Calculated properties

Formula  Space group  Method  Remark  Magnetic moment [μB/atom]
rocksaline WMgN2  -  HSE06  -  0.00
Cu6KO8  #137  r²SCAN  the magnetic order is undecided  0.00